With r²SCAN+U, we obtain for spinel HgCr2O4 a crystal density of 7.44 g/cm^3 and a formation energy with respect to competing phases of 9 meV atom⁻¹. Experiment gives it a density of 7540 kg/m³ (cubic F).

With r²SCAN+U, we obtain for triclinic Li6Ni13Si6O32 [P-1] a crystal density of 4.82 g/cm^3 and an electronic density of states at the Fermi level N(E_F) of 0.24 per eV per atom.

Calculations on orthorhombic Yb2FeP2 [Cmc2_1] with DFT (r2SCAN) yield a crystal density of 7.68 g/cm^3, an E_coh of 4.20 eV atom⁻¹ and an electronic density of states at the Fermi level N(E_F) of 0.584 per eV per atom.

Calculations on monoclinic Cu2GeS3 [Cc] with DFT (r2SCAN) yield a crystal density of 4.48 g/cm^3, a formation energy with respect to competing phases of 9 meV atom⁻¹ and an E_coh of 3.83 eV atom⁻¹. Experimentally, Cu2GeS3 (Cc) has a density of 4.36 g/cm³.

Calculations on monoclinic Rb4Ra2SnAs4 [Cc] with r²SCAN+rVV10 yield a crystal density of 4.83 g/cm^3, a formation energy with respect to competing phases of -30 meV atom⁻¹ and an E_coh of 2.83 eV atom⁻¹.

Calculations on orthorhombic Ac2FeAlO6 [Cmmm] with r²SCAN+U yield a crystal density of 8.70 g/cm^3 and a formation energy with respect to competing phases of 10 meV atom⁻¹.

Calculations on orthorhombic Cu2HgC4N4 [Pmmm] with r²SCAN+rVV10 yield a crystal density of 6.13 g/cm^3, a formation energy with respect to competing phases of 197 meV atom⁻¹, an E_coh of 5.19 eV atom⁻¹ and an electronic density of states at the Fermi level N(E_F) of 0.07 per eV per atom.

With r²SCAN+U, we obtain for rhombohedral Ba2CrRuO6 [R-3m] a crystal density of 6.54 g/cm^3 and a formation energy with respect to competing phases of 10 meV atom⁻¹.

With r²SCAN+rVV10, we obtain for NaRuCl6 [R-3m] a crystal density of 2.54 g/cm^3, a formation energy with respect to competing phases of 57 meV atom⁻¹ and an E_coh of 2.97 eV atom⁻¹.

Calculations on monoclinic K2Co(HPO3)2·2H2O [C2/m] with DFT (r2SCAN) yield a crystal density of 2.52 g/cm^3, a formation energy with respect to competing phases of 65 meV atom⁻¹ and an E_coh of 4.22 eV atom⁻¹.

Calculations on KLi4Br5 [Cc] with r²SCAN+rVV10 yield a crystal density of 2.80 g/cm^3 and an E_coh of 3.21 eV atom⁻¹.

Calculations on hexagonal YFe6Sn4Ge2 [P6/mmm] with DFT (r2SCAN) yield a crystal density of 8.09 g/cm^3, a formation energy with respect to competing phases of 47 meV atom⁻¹, an E_coh of 4.22 eV atom⁻¹ and an electronic density of states at the Fermi level N(E_F) of 0.45 per eV per atom.

Calculations on orthorhombic MnThTe3 [Cmcm] with r²SCAN+rVV10 yield a crystal density of 7.54 g/cm^3, a formation energy with respect to competing phases of -24 meV atom⁻¹ and an E_coh of 4.57 eV atom⁻¹.

With DFT (PBEsol), we obtain for A15 V3Sb a crystal density of 7.89 g/cm^3 and an electronic density of states at the Fermi level N(E_F) of 0.47 per eV per atom.

With DFT (r2SCAN), we obtain for monoclinic SiAs [P2/m] a crystal density of 3.03 g/cm^3, a formation energy with respect to competing phases of 27 meV atom⁻¹ and an E_coh of 3.87 eV atom⁻¹. In experiments on SiAs (C2/m), the density is 3.76 g/cm³.

With DFT (r2SCAN), we obtain for tetragonal BaHgSnTe4 [I-4] a crystal density of 5.82 g/cm^3, a formation energy with respect to competing phases of 26 meV atom⁻¹ and an E_coh of 2.86 eV atom⁻¹.

Calculations on hexagonal perovskite CsMgCl3 with DFT (r2SCAN) yield a crystal density of 3.07 g/cm^3, a formation energy with respect to competing phases of -31 meV atom⁻¹ and an E_coh of 3.54 eV atom⁻¹. Experiment gives it a density of 3.09 g/cm³ (hexagonal, CsNiCl3 type, single crystal, X-ray density).

Calculations on orthorhombic Ir5Pd2P3 [Cmcm] with DFT (r2SCAN) yield a crystal density of 14.55 g/cm^3, a formation energy with respect to competing phases of 6 meV atom⁻¹, an E_coh of 5.86 eV atom⁻¹ and an electronic density of states at the Fermi level N(E_F) of 0.29 per eV per atom.

Calculations on orthorhombic UPtSi [Cmcm] with DFT (r2SCAN) yield a crystal density of 12.77 g/cm^3, a formation energy with respect to competing phases of -60 meV atom⁻¹, an E_coh of 6.19 eV atom⁻¹ and an electronic density of states at the Fermi level N(E_F) of 0.80 per eV per atom.

With r²SCAN+rVV10, we obtain for orthorhombic PbBiTe2Br [Pnma] a crystal density of 7.36 g/cm^3, a formation energy with respect to competing phases of 29 meV atom⁻¹ and an E_coh of 2.95 eV atom⁻¹.

Calculations on tetragonal Cs2CaMnF6 [P4/mmm] with r²SCAN+U yield a crystal density of 4.54 g/cm^3.

Calculations on NaYVO4 [P4/nmm] with r²SCAN+U yield a crystal density of 4.34 g/cm^3 and a formation energy with respect to competing phases of 56 meV atom⁻¹.

With r²SCAN+rVV10, we obtain for monoclinic Cs4Sb2O5 [Cm] a crystal density of 4.90 g/cm^3, a formation energy with respect to competing phases of 11 meV atom⁻¹ and an E_coh of 3.78 eV atom⁻¹.

With DFT (PBE), we obtain for cubic Cs2KLuF6 [Fm-3m] a crystal density of 4.54 g/cm^3, a formation energy with respect to competing phases of -36 meV atom⁻¹ and an E_coh of 4.66 eV atom⁻¹.

With DFT (r2SCAN), we obtain for cubic Pd2BeAl [Fm-3m] a crystal density of 8.07 g/cm^3, a formation energy with respect to competing phases of 48 meV atom⁻¹, an E_coh of 4.60 eV atom⁻¹ and an electronic density of states at the Fermi level N(E_F) of 0.35 per eV per atom.

With DFT (r2SCAN), we obtain for cubic Li2PdPb [Fm-3m] a crystal density of 8.43 g/cm^3, an E_coh of 2.90 eV atom⁻¹ and an electronic density of states at the Fermi level N(E_F) of 0.305 per eV per atom.

Calculations on triclinic PtSe2Br6 [P-1] with r²SCAN+rVV10 yield a crystal density of 5.26 g/cm^3, a formation energy with respect to competing phases of 19 meV atom⁻¹ and an E_coh of 2.53 eV atom⁻¹.

With r²SCAN+rVV10, we obtain for S2Br2 [Aea2] a crystal density of 3.26 g/cm^3, a formation energy with respect to competing phases of -22 meV atom⁻¹ and an E_coh of 2.33 eV atom⁻¹.

With DFT (r2SCAN), we obtain for RhAcN [P4/mmm] a crystal density of 9.74 g/cm^3, a formation energy with respect to competing phases of 12 meV atom⁻¹, an E_coh of 5.50 eV atom⁻¹ and an electronic density of states at the Fermi level N(E_F) of 0.42 per eV per atom.

With DFT (r2SCAN), we obtain for orthorhombic Y3FeO6 [Cmc2_1] a crystal density of 5.23 g/cm^3, a formation energy with respect to competing phases of 8 meV atom⁻¹ and an E_coh of 6.74 eV atom⁻¹.

Calculations on orthorhombic Na3Mn3BiP2 [Pmmn] with r²SCAN+rVV10 yield a crystal density of 4.49 g/cm^3 and an E_coh of 3.15 eV atom⁻¹.

With DFT (r2SCAN), we obtain for L12 TmIn3 a crystal density of 8.90 g/cm^3, a formation energy with respect to competing phases of -81 meV atom⁻¹ and an electronic density of states at the Fermi level N(E_F) of 0.46 per eV per atom.